Calculated properties

Q: What does GGA-PBEsol give for randomly placed interstitial O atoms in Cu [Fm-3m] (2.9 per 100 lattice sites)?
A: The N(EF) is 0.30 states/(eV atom).

Task: estimate the GGA-PBEsol result for randomly distributed substitutional Si on Ta sites in tantalum mononitride [Fm-3m] (defect-to-lattice-site ratio 5.8:100, corresponding to 12% of the tantalum positions) (remark: the perfect host distorts too; many defects may have changed form on relaxing).
Answer: N(EF) 0.28 states/(eV atom)

Task: estimate the PBEsol + non-self-consistent spin-orbit coupling on rescaled r2SCAN geometries result for a free-standing 0.46 nm thick (111) film of Mo [Im-3m] (5 atomic layers).
Answer: N(EF) 0.716 states/(eV atom)

Task: estimate the LDA on PBEsol geometries result for randomly placed Cl atoms on Ru sites in RuAl [Pm-3m] (2.8 per 100 lattice sites, or 6% of the Ru sites).
Answer: N(EF) 0.72 states/(eV atom)

Q: What does PBEsol on rescaled r2SCAN geometries give for an unsupported 1.73-nm-thick nanosheet with (111) faces, made of nickel monoaluminide [Pm-3m] (21 atomic planes thick, aluminum outermost on each side)?
A: The N(EF) is 0.482 states/(eV atom).

Q: What does r²SCAN give for an unsupported nanowire of diameter 0.64 nm with its axis along [100], made of rhodium metal [Fm-3m] (9 atoms per unit cell) (remark: magnetic here, unlike the bulk, perhaps spuriously; functionals differ widely on its moments)?
A: The N(EF) is 1.59 states/(eV atom).

Q: What does LDA on PBEsol geometries give for randomly distributed substitutional Cl on C sites in tungsten carbide [P-6m2] (defect-to-lattice-site ratio 5.9:100, corresponding to 12% of the carbon positions)?
A: The N(EF) is 0.26 states/(eV atom).

Q: What does RPBE on rescaled r2SCAN geometries give for an unsupported 1.05-nm-thick nanosheet with (110) faces, made of rhodium aluminide [Pm-3m] (5 atomic layers thick, top surface covered by an ordered oxygen overlayer at 8 atoms nm⁻²)?
A: The density of states at the Fermi energy per conductor atom is 0.380 states/(eV atom).

Task: estimate the r²SCAN result for an unsupported 0.72-nm-thick nanosheet with (110) faces, made of scandium trialuminide [Pm-3m] (ordered array of 4.2 fluorine adatoms per nm² on the upper face of 5 atomic layers ending in aluminum on both sides).
Answer: density of states at the Fermi energy per conductor atom 0.445 states/(eV atom)

Q: What does r2SCAN on PBEsol geometries give for antisite disorder in Al3Nb [I4/mmm] (D022 structure, long-range order parameter 0.75, where 1 is ordered and 0 random)?
A: The N(EF) is 0.34 states/(eV atom) and the per-atom energy increase over the pristine crystal is 0.177 eV per atom.

Q: What does r²SCAN give for an unsupported 0.77-nm-thick nanosheet with (100) faces, made of iridium [Fm-3m] (4 atomic layers thick, top surface covered by an ordered chlorine overlayer at 6.7 atoms nm⁻²)?
A: The density of states at the Fermi energy per conductor atom is 1.31 states/(eV atom).

Task: estimate the LDA on PBEsol geometries result for randomly distributed substitutional Ir on Al sites in IrAl3 [P6_3/mmc] (defect-to-lattice-site ratio 6.2:100, corresponding to 8% of the aluminum positions) (remark: the perfect host distorts too; many defects may have changed form on relaxing).
Answer: N(EF) 0.25 states/(eV atom)

Q: What does r2SCAN on PBEsol geometries give for randomly placed Al vacancies in Cu3Al [Pmmn] (6.2 per 100 lattice sites, or 25% of the Al sites)?
A: The N(EF) is 0.29 states/(eV atom).

Task: estimate the LDA on PBEsol geometries result for randomly placed Os vacancies in OsSi [Pm-3m] (6.1 per 100 lattice sites, or 12% of the Os sites).
Answer: N(EF) 0.23 states/(eV atom)

Q: What does PBEsol on rescaled r2SCAN geometries give for a free-standing 1.19 nm diameter [111] nanowire of W [Im-3m] (19 atoms per repeat)?
A: The N(EF) is 0.781 states/(eV atom).

Q: What does LDA on PBEsol geometries give for randomly distributed substitutional O on C sites in tantalum monocarbide [Fm-3m] (defect-to-lattice-site ratio 5.8:100, corresponding to 12% of the carbon positions)?
A: The N(EF) is 0.33 states/(eV atom).

Q: What does RPBE on rescaled PBEsol geometries give for a free-standing 0.45 nm diameter [0001] nanowire of Co [P63/mmc] (6 atoms per repeat)?
A: The N(EF) is 2.40 states/(eV atom).

Q: What does RPBE on rescaled r2SCAN geometries give for an unsupported 1.07-nm-thick nanosheet with (0001) faces, made of ruthenium metal [P6_3/mmc] (5 atomic layers thick, top surface covered by an ordered oxygen overlayer at 7.9 atoms nm⁻²)?
A: The density of states at the Fermi energy per conductor atom is 1.01 states/(eV atom).

Q: What does GGA-PBEsol give for antisite disorder in ScAl [Pm-3m] (long-range order parameter 0.75, where 1 is ordered and 0 random) (remark: run without spin, though such a defect may be magnetic)?
A: The N(EF) is 0.77 states/(eV atom) and the per-atom energy increase over the pristine crystal is 0.094 eV per atom.

Task: estimate the r²SCAN result for a free-standing 0.82 nm diameter [110] nanowire of MoSi2 [I4/mmm] (18 atoms per repeat, as Mo6Si12) (remark: magnetic here, unlike the bulk, perhaps spuriously; functionals differ widely on its moments; its moments gain little, and may vanish with more k-points).
Answer: N(EF) 0.461 states/(eV atom)

Q: What does LDA on PBEsol geometries give for randomly distributed substitutional B on Si sites in titanium disilicide [Fddd] (defect-to-lattice-site ratio 11.9:100, corresponding to 18% of the silicon positions)?
A: The N(EF) is 0.44 states/(eV atom).

Q: What does r²SCAN give for a free-standing 0.56 nm diameter [111] nanowire of Au [Fm-3m] (10 atoms per repeat) (remark: partly reconstructed from the ideal cut)?
A: The N(EF) is 0.248 states/(eV atom).

Q: What does LDA on PBEsol geometries give for hydrogen atoms inserted at random interstitial positions in cobalt disilicide [Fm-3m] (c = 12.1/100 per lattice site) (remark: not fully relaxed)?
A: The N(EF) is 0.23 states/(eV atom).

Q: What does r²SCAN give for an unsupported 0.75-nm-thick nanosheet with (100) faces, made of AlIr [Pm-3m] (5 atomic planes thick, aluminum outermost on each side) (remark: magnetic here, unlike the bulk, perhaps spuriously)?
A: The N(EF) is 0.268 states/(eV atom).